| Formula | Space group | Case | Functional | Remark | Result |
|---|---|---|---|---|---|
| BPSG (Si₂₈B₆P₄O₇₅ model, Si:B:P = 14:3:2) | - | reaction P-O + HF → P-F + H-O of one molecule with one P-O bond, at one 1.57 Å bond picked for a low transition state and for a low product, with the attacked P bonded to 4 O, and the leaving O to 1 P and 1 Si at an angle of 151° to the bond, in the product | r2SCAN+rVV10 | the glass is a bond-switching model | P–O distance (attacked atom to leaving atom) 3.01 Å; P–F_mol distance at the attacked P 1.55 Å; internuclear distance r from the transferred H to the F of the attacking molecule 4.01 Å; distance between the leaving O and the transferred H 0.97 Å |
| WSi2 | I4/mmm | off-center B on W's site | DFT-r2SCAN | not checked against measurements | defect formation energy relative to the lowest-energy B site at the W-rich limit where a native defect becomes spontaneous 8.09 eV; defect formation energy relative to the lowest-energy B site at the Si-rich limit where a native defect becomes spontaneous 0.00 eV; E_f − E_f,min for B sites at mid-range chemical potentials 3.96 eV |
| tetragonal-phase (P4mm) BaTiO₃(001) with SrO-terminated SrRuO₃(001) top and bottom contacts shorted together | - | 17 cation planes thick, ending in TiO2, cubic perovskite SrRuO3 strained to fit the film, abrupt single-domain model, with Hf in place of all the outermost cations at its top interface, at the top electrode | r2SCAN+rVV10 | this method missed its lab check; includes any change in the interface's bonding | n-type SBH difference between polarization states (away from minus toward the electrode) 0.59 eV; Φn(P away from electrode) − Φn(P toward electrode), scaled to a thick film 0.89 eV; λ_eff 0.115 Å |
| P at the Rh/TaN coincidence phase boundary, (111) plane of Rh against the Ta-terminated (0001) plane of WC-type TaN | - | Γ = 1/1.00 atoms/nm², 16:13 interface supercell, twisted by 13.9°, TaN lattice strained 1.5% and 1.5% | DFT-r2SCAN | not checked against measurements; an idealized interface, with no sites tried inside the TaN; the host has moments that may be an artifact; the conductor would break within itself first | ΔE_seg^s, bulk Rh substitutional site → Rh fracture surface (negative if segregation is favored) -1.89 eV |
| the reaction CH2C* → CH2* + C* on Si-terminated Mo3Si(110) | - | - | optB88-vdW//rev-vdW-DF2 | not checked against measurements | reaction energy at infinite separation of the adsorbed species 1.16 eV |
| oxygen vacancy near the a-ZrO₂/a-SiO₂ interface | - | 5.4 Å into the amorphous SiO2 from interface 1, total charge 0, reaction: Si-Si + H2 → Si-H + H-Si | HISS | one path at one site in one model; may include a change elsewhere in the stack; not checked against measurements | initial-state energy relative to the isolated neutral site and gas-phase H₂ 0.46 eV; TS energy referenced to the separated reactants, neutral site and gas-phase H₂ 3.10 eV; EFS relative to neutral site + H₂(g) 0.37 eV |
| bare TiSi₂ (001) substrate (C54 phase) | - | F atom (bonded to Si; one of 2 alike) of intact adsorbed SiF4, coverage 0.64 × 10¹⁴ cm⁻² | r2SCAN on r2SCAN+rVV10 geometries | the thin slab distorts; the surface is metastable, as it has a lower form; a bond of the surface opens | ground-state Bader charge of F -0.83 e; Bader charge on F in the core-hole state, including the charge of the hole -0.04 e; extra electrons in the adsorbate's Bader volumes with the core hole relative to the ground state (overestimate of charge transfer) 0.65 |
| Al₃Ni | Pnma | antisite mixing between the sublattices, S_LRO = 0.75, versus 1 for the ordered crystal and 0 for random site occupancy | r2SCAN on PBEsol geometries | - | approximate Al share of the projected DOS at the Fermi level 32 %; approximate Ni share of the projected DOS at the Fermi level 68 % |
| [Cu(NH₃)(OH)]⁰(aq) | - | linear, spin multiplicity 1 | B3LYP-D4/C-PCM with no outer waters | - | highest vibrational wavenumber in the harmonic approximation 3798 1/cm |
| interstitial C in a stack of orthorhombic Hf0.5Zr0.5O2 between TiN(111) electrodes with 5.6 more O per nm² | - | d = 1.4 Å from the electrode's outermost plane, interface 1, 6.3×10¹³ cm^-2 | LAK | one site in one model; the defect moves or rebonds away from this site; the oxide holds a little charge at the Fermi level; only its sign was checked against measurements | change in electron barrier height, ΔΦB,n (positive = higher EWF) 0.15 eV |
| oxygen-vacancy–fluorine complex near the interface of an amorphous HfO₂ film on amorphous InGaZn₄O₇ | - | depth in a-HfO₂ = 1.0 Å, relative to interface 1 | DFT-HSE06 | one site in one model; the defect moves or rebonds away from this site; a lower structure may be missing; not checked against measurements | fluorine binding energy (positive when bound, relative to the free atom) for EF at the top of the valence band of amorphous InGaZn₄O₇ 1.71 eV; energy released on binding a free F atom, with the Fermi level at mid-gap of amorphous InGaZn₄O₇ 2.95 eV; fluorine binding energy (positive when bound, relative to the free atom) for EF at the bottom of the conduction band of amorphous InGaZn₄O₇ 4.19 eV |
| non-crystalline In–Ga–Zn oxide with [In]:[Ga]:[Zn] = 3:1:2 | - | O atom (bonded to 1 Ga and 3 Zn; to 1 Ga and 2 Zn without the defect; 2.82 Å from the defect) at an O vacancy holding two H (charge 0; as two H on metals; the missing O was bonded to 2 In, 1 Ga and 1 Zn; nearest metals In at 2.1 Å, In at 2.1 Å, Ga at 2.3 Å, Zn at 2.8 Å and Ga at 3.3 Å) | DFT-r2SCAN | not checked against measurements; a learned potential made the glass; includes a lasting rearrangement of the glass; with the core hole its sign may differ | initial-state O 1s core-level shift (CLS) from the mean O binding energy in the defect-free film 0.23 eV; O 1s binding energy shift without final-state effects, relative to the same atom in the absence of the defect 0.51 eV |
| gas-phase ion-pair dissociation e⁻ + WOF₄ → WF₄⁺ + O⁻ + e⁻ | - | - | CCSD(T)//ωB97X-D3(BJ) | not checked against measurements | thermochemical threshold at 0 K 14.83 eV |
| wet-etch step in which aqueous OH⁻ breaks the Si-Ge bond of the SiGe cluster model Si(GeH₃)(OH)₂-GeH₃ | - | associative pathway, 3 additional explicit waters, etchant concentration 1 mol/L | ωB97M-V/C-PCM//B3LYP-D4 | this method missed its lab check | free energy of the pre-reaction complex with respect to the isolated reactants at 25 °C -18.3 kJ mol⁻¹; relative Gibbs energy of TS1 (Si-O formation, 25 °C, separated reactants taken as zero) 26.1 kJ mol⁻¹; ΔG of the first intermediate (adduct) vs. separated reactants at 25 °C -9.6 kJ mol⁻¹; second-intermediate free energy referenced to the free reactants (bond broken, entering group bonded to the centre, 25 °C) -58.4 kJ mol⁻¹; G_rel of the 3rd TS (H transfer, T = 25 °C, zero at separated reactants) -36.9 kJ mol⁻¹; Gibbs energy ΔG of the post-reactive complex relative to the reactants at infinite separation (25 °C) -111.1 kJ mol⁻¹ |
| a-InGaZnO₄ | - | Zn atom (bonded to 4 O; 3.37 Å from the defect) at an O vacancy (charge 0; the missing O was bonded to 1 In and 2 Ga; nearest metals Ga at 1.6 Å, Ga at 1.8 Å, In at 2.3 Å, Zn at 2.9 Å and Zn at 3.0 Å) | DFT-r2SCAN | such values missed their lab check; a learned potential made the glass; the sign means little, as η is near 1 | C_Q(⁶⁷Zn) -30.0 MHz; asymmetry ηQ of the quadrupole coupling tensor 0.98 |
| AlRu | Pm3̄m | step (edge ∥ [010]) on the (100) surface (Al termination), (201) vicinal model, 6.0 Å terrace width, non-reconstructed one-layer step, energetically preferred edge termination in PBEsol halfway between the chemical potential limits, 6-coordinate Al as its lowest-coordinated atom, aluminum surplus of 0.5 atoms per edge repeat referenced to crystal and terraces | RPBE on rescaled PBEsol geometries | the same calculation in r2SCAN+rVV10 missed its lab check | formation energy per step period at the center of the chemical potential range bounded by the pure elements 892 meV; step line energy at the midpoint of the chemical potential range bounded by the pure elements 295.4 meV/Å; step energy per repeat unit under Ru-rich conditions (Δμ_Ru = 0 relative to elemental Ru) 1207 meV; step energy per repeat unit under Al-rich conditions (Δμ_Al = 0 relative to elemental Al) 577 meV |
| cubic diamond (C) | - | substitutional Se (SeC), charge state +2 | DFT-HSE06 | from a small supercell, whose images affect the defect strongly | Se–C distance to the 4 nearest C neighbors 1.76 Å; Se–C stretching force constant for the 4 nearest C neighbors 26.4 eV/Å² |
| CO adsorbed on Ru(101̄5) | - | 1.35 nm² of surface per periodic cell | RPBE//rev-vdW-DF2 | the surface itself rearranges; a forced packing, past saturation | mean adsorption energy (per adsorbate, negative for favorable adsorption) at a surface density of 18.5 nm⁻² -0.43 eV |
| dissociative ionization of gas-phase HfCl(NH₂)₃ by electron impact to give Hf(NH₂)₃⁺ + Cl + 2e⁻ | - | - | CCSD(T)//ωB97X-D3(BJ) | not checked against measurements | thermochemical threshold at 0 K 11.33 eV |
| reaction W(Cp)* → W* + (Cp)* on W(110) | - | - | harmonic transition-state theory on optB88-vdW//rev-vdW-DF2 | the same calculation in rev-vdW-DF2 missed its lab check on barriers; no saddle, and the path may rise further | log10 of the forward rate constant in s⁻¹ at 200 °C 9.1; log10 of the forward rate constant in s⁻¹ at 300 °C 9.5; log10 of the forward rate constant in s⁻¹ at 400 °C 9.8; log10 of the reverse rate constant in s⁻¹ at 300 °C, per site at unit coverages 10.8 |
| dissociation of gaseous MoI₂⁺ into MoI and I⁺ | - | - | ωB97M-V//ωB97X-D3(BJ) | not checked against measurements; includes a large, rough spin-orbit shift | E_diss at 0 K 4.47 eV |
| SiH₄ on AlN(0001) where each top Al atom carries either NH₂ (three in four) or NH₃ (one in four) | - | molecularly adsorbed at 1.00 per nm² | ωB97M-V//r2SCAN+rVV10 | not checked against measurements; the slab has an unscreened polarization field | binding energy to the surface (negative if bound) -0.26 eV |
| interstitial hydrogen in amorphous indium gallium zinc oxide (In:Ga:Zn = 1:4:1) | - | charge -1, H coordinated to Ga at 1.56 Å, nearest-neighbour O of H at 2.51 Å | DFT-r2SCAN | a learned potential made the glass; this method's wavenumbers just missed their lab check | ω_max of H (harmonic) 1889 1/cm; Bader net charge on hydrogen -0.44 e |
| an isolated pair of neutral Rh and Re atoms | - | lowest electronic state found, relative to the separate atoms | scalar-relativistic Hartree-Fock | not checked against measurements; lacks spin-orbit coupling, which matters here | E_int at R = 1.8 Å 7.000 eV; E_int at R = 2 Å 3.466 eV; E_int at R = 2.2 Å 1.669 eV |